First-principles data

Formula, Space group, Functional, Bulk modulus B0 [GPa]
tetragonal AsMg2Na2P, P4mm, DFT-PBEsol, 37
rhombohedral Ba6MoO12W, R-3, DFT-PBEsol, 89